formula	case	functional	remark	energy of the transition state relative to the gas-phase reactant [eV]
CpIr(COD)* -> (COD)Ir(cyclo[CCHCHCHCH])* + H* on iridium(211)	cod: 1,5-cyclooctadiene	optB88-vdW//rev-vdW-DF2	the same calculation in rev-vdW-DF2 missed its lab check; the barrier may be far too high, as the path may not begin at the reactant's lowest pose; DFT didn't follow the whole path	-2.65
splitting of surface-bound CH3CH2OH into surface-bound CH3CHOH and H on the rhodium (111) surface already carrying 1.9 cyclopentadienyl ligands per square nanometer	1.57 nm² cell	r2SCAN+rVV10//rev-vdW-DF2	the same calculation in rev-vdW-DF2 missed its lab check on clean surfaces' barriers; any barrier to entering the layer is left out; the slab's lower magnetic state isn't used	-0.15
reaction Ru(EtCp)(dmpd)* → Ru(CH3C(CH)CHC(CH2)CH3)(EtCp)* + H* on Ru(10-15) precovered with 5.9 CO per nm²	1.69 nm² cell, dmpd: 2,4-dimethylpentadienyl	RPBE//rev-vdW-DF2	the barrier may be too high, as the path starts above the reactants' lowest state; any barrier to entering the layer is left out; the top lies below the separated reactants or products	0.26
H2O* dissociation to OH* + H* on Cl/Mo(321) with 7.2 Cl atoms/nm²	1.11 nm² cell	r2SCAN+rVV10//rev-vdW-DF2	the same calculation in rev-vdW-DF2 missed its lab check on clean surfaces' barriers; any barrier to entering the layer is left out	-0.53